First-principles data

crystal, symmetry, method, result
Rh3SbTe5, "Pnma, No. 62", r²SCAN+rVV10, heat of formation -0.49 eV atom⁻¹
V7Mn5C4, "P4/mmm, No. 123", r²SCAN, ΔE vs. competing phases 47 meV atom⁻¹; electronic density of states at the Fermi level N(E_F) 0.45 per eV per atom